Computed values

We ran PBEsol+DMFT on a Bi-for-Mn substitution (next to 6 Te and 1 Ti) in rhombohedral Cr1 Mn2 Te6 Ti1 in #146 (1 out of 8) and found that its largest paramagnetic-state d-shell local moment at long times is 3.566 Bohr magnetons and its highest instantaneous on-site magnetic moment of the d electrons is 3.714 Bohr magnetons. When a Ru-for-Cu substitution in chalcopyrite copper gallium sulfide in #122 (1 out of 10) is calculated with PBEsol+DMFT, the largest paramagnetic-state d-shell local moment at long times is 2.375 Bohr magnetons and the highest instantaneous on-site magnetic moment of the d electrons is 2.535 Bohr magnetons. We ran PBEsol+DMFT on Zr substituting for Co in CoPt3 in Pm-3m (1 in 8) and found that its largest paramagnetic-state d-shell local moment at long times is 1.731 Bohr magnetons and its highest instantaneous on-site magnetic moment of the d electrons is 1.944 Bohr magnetons. When a Ti-for-Hg substitution in stannite Cu2HgSiTe4 in #121 (1 out of 4) is calculated with PBEsol+DMFT, the largest paramagnetic-state d-shell local moment at long times is 2.000 Bohr magnetons and the highest instantaneous on-site magnetic moment of the d electrons is 2.244 Bohr magnetons.